Task: estimate the DFT-r2SCAN result for Cr impurity at the Σ5 (310)[001] symmetric tilt grain boundary in face-centered cubic Rh (one solute atom per 0.91 nm²) (remark: this method missed its lab check).
Answer: segregation energy from a substitutional site in bulk Rh (negative if bound) (most stable site) -0.09 eV